DFT results

rev-vdW-DF2 run on O diffusion along the metastable form of the coincidence interface of Mo(110) with two sheets of graphene, graphene strained by -0.1% and -2.6% to fit a 16:22 surface-cell match at 6.2° rotation (remark: the same calculation in r2SCAN missed its lab check; an idealized interface; some host atoms leave their sites in the lowest form; the path in the bulk is nearly flat, and its top is unsure; the clean interface may be only metastable) finished: minimum activation energy over directions, referenced to bulk diffusion = 1.69 eV, activation energy in the easiest direction minus the bulk value, plus the segregation energy = -1.31 eV
r²SCAN run on Al diffusion along the Σ17 (530)[001] symmetric tilt grain boundary in bcc Mo (remark: this method missed its lab check; may depend on the cell's width) finished: minimum activation energy over directions, referenced to bulk diffusion = -1.94 eV, activation energy in the easiest direction minus the bulk value, plus the segregation energy = -2.09 eV
PBEsol run on Zr diffusion along the coincidence interface of Cu(001) with TiN(001), matched at 13:9 surface cells, rotated by 33.7°, TiN strained by 1.5% and 1.5% (remark: the same calculation in r2SCAN missed its lab check; an idealized interface; may depend on the cell's width) finished: minimum activation energy over directions, referenced to bulk diffusion = 0.20 eV, activation energy in the easiest direction minus the bulk value, plus the segregation energy = -1.23 eV
PBEsol run on fluorine interfacial diffusion at the coincidence-lattice interface of Ir(111) against Ta-terminated WC-type TaN(0001), 16:13 lattice match, 13.9° rotation, strains of 2.7% and 2.7% in TaN (remark: the same calculation in r2SCAN missed its lab check; an idealized interface; metastable, as the host can rebuild around the defect) finished: minimum activation energy over directions, referenced to bulk diffusion = 0.27 eV, activation energy in the easiest direction minus the bulk value, plus the segregation energy = -3.84 eV
r²SCAN run on Zr diffusion along the Σ5(210)[001] STGB in fcc Al (remark: this method missed its lab check; may depend on the cell's width) finished: minimum activation energy over directions, referenced to bulk diffusion = -0.34 eV, activation energy in the easiest direction minus the bulk value, plus the segregation energy = -0.94 eV